DFT results

Calculations on CaMgAg3AuIn2 (Cm) with LDA yield a DOS near EF (about ±0.4 eV) of 0.320 states/eV per atom. Calculations on PbSnO3 (Fd-3m) (at 6 GPa) with r2SCAN+D3(BJ) yield a DOS near EF (about ±0.4 eV) of 0.538 states/eV per atom. With rev-vdW-DF2, we obtain for TaMo4Se10 (P1) (at 4.5 GPa) a DOS near EF (about ±0.4 eV) of 0.329 states/eV per atom. Calculations on Ir2NiCuAl2 (P4mm) (-2.4% uniaxial strain along [110]) with LDA yield a DOS near EF (about ±0.4 eV) of 0.547 states/eV per atom. With PBEsol, we obtain for Cu2ZnGeS4 (Ama2) (-0.75% biaxial strain in the (100) plane) a DOS near EF (about ±0.4 eV) of 0.312 states/eV per atom, an E_strained − E_unstrained of 0.655 meV atom⁻¹ and an average in-plane normal stress (+ tensile, − compressive) of -0.671 GPa. With PBEsol, we obtain for Hf2S2TeSe (Imm2) a DOS near EF (about ±0.4 eV) of 0.150 states/eV per atom. Calculations on CsNpAgS3 (Cmcm) with PBEsol yield a DOS near EF (about ±0.4 eV) of 0.993 states/eV per atom, a near-EF spin polarization of 100 % and a largest atomic spin magnetic moment of 2.975 μB. With r²SCAN, we obtain for Ge3Si2C (P3m1) (at 2 GPa) a DOS near EF (about ±0.4 eV) of 0.111 states/eV per atom. With LAK, we obtain for Hf7AlC2N2 (Pmm2) a DOS near EF (about ±0.4 eV) of 0.424 states/eV per atom. Calculations on Ta7Pt6 (R-3m) (-1.5% uniaxial strain along [11-20], other dimensions held) with PBEsol yield a DOS near EF (about ±0.4 eV) of 0.684 states/eV per atom, an E_strained − E_unstrained of 6.103 meV atom⁻¹ and a uniaxial stress (tension positive) of -8.097 GPa. With HSE06, we obtain for Mg4Hf4Cu3AgZn4 (P-43m) (remark: doubtful) a DOS near EF (about ±0.4 eV) of 0.257 states/eV per atom. With BLYP, we obtain for HT-TiPtGe (Pnma) (-2.25% biaxial strain in the (001) plane, other dimensions held) (remark: doubtful: the average over energy may be far from the value at the Fermi level itself, and can even change the other way) a DOS near EF (about ±0.4 eV) of 0.440 states/eV per atom. With LDA, we obtain for SrCa5Pt3Li3 (Cm) (at 2 GPa) (remark: doubtful: the average over energy may be far from the value at the Fermi level itself, and can even change the other way) a DOS near EF (about ±0.4 eV) of 0.556 states/eV per atom. With PBEsol, we obtain for Ta3Nb3W4Mo4 (Amm2) (Amm2 order with 67% unlike pairs) a DOS near EF (about ±0.4 eV) of 0.621 states/eV per atom, a Voigt–Reuss–Hill shear modulus of 100.7 GPa, a modulus of elasticity (Hill average) of 266.6 GPa, a relative energy vs. Cmmm ordering of 0.299 meV atom⁻¹, a Poisson's ratio (Voigt–Reuss–Hill average) of 0.324 and a longitudinal sound velocity vl (polycrystalline) of 5.233 km/s. With BEEF-vdW, we obtain for FeCo2B (Pnma) a DOS near EF (about ±0.4 eV) of 0.901 states/eV per atom, a near-EF spin polarization of -60.13 % and a largest atomic spin magnetic moment of 2.496 μB. With SG4, we obtain for La4Sc4Ge4CN (Cmmm) (+2.4% uniaxial strain along [100], other dimensions held) a DOS near EF (about ±0.4 eV) of 0.517 states/eV per atom.